formula, symmetry, system, functional, remark, result
Ti2VC2 (001), No. 12, 11.0 Å slab, PET-OMAD-S (machine-learned potential), -, surface energy 2.41 J/m²
Li2BeSiTe4, No. 82, "Co atom occupying a Li lattice site (site 1 of 2), sublattice concentration 1/8", PBEsol, doubtful, calculated widest gap near the Fermi level 0.281 eV
Heusler LiNi2Ge, -, "Au atom occupying a Ni lattice site, sublattice concentration 1/16", r2SCAN-L, doubtful: it includes the strain energy of another functional's geometry, substitution energy 0.83 eV
Rb2AuCl, No. 166, "neutral Li interstitial, vs. pure elements, 28 atoms/cell", PBEsol, doubtful, formation energy 0.03 eV
MgSb2F8, No. 12, -, SCAN+rVV10, doubtful, hole mass (harmonic mean over directions) 3.195 m_e
SrBiNO5, No. 1, "neutral vacant O site (site 6 of 6), vs. pure elements, 32 atoms/cell", WC, doubtful: it includes the strain energy of another functional's geometry, formation energy 1.37 eV
Mg8Ga (001), No. 139, 8.8 Å slab, r²SCAN, -, work function 3.65 eV
AlB3PSb2As, Pm, -, r²SCAN, doubtful: the cell and its end members may not have kept one structure, energy of mixing from AlB3PAs3 and AlB3PSb3 in the Pm structure -52.56 meV/atom
ZrSn3S4Se4, C2/m, "Te substituting for S (next to 2 Sn and 1 Zr), 1 in 8", r2SCAN+SOC, doubtful: it includes the strain energy of another functional's geometry, substitution energy 0.84 eV
IrRhNi2Al4 (11-20), No. 166, 4.2 Å slab, vdW-DF2, -, work function 5.00 eV
Co8Ni2Pt, No. 12, -, SOGGA, doubtful: it includes the strain energy of another functional's geometry, formation energy 0.01 eV per atom
Bi3InS6, P21/m, "(010) surface, 8.0 Å film", PBEsol, -, surface energy 0.36 J/m²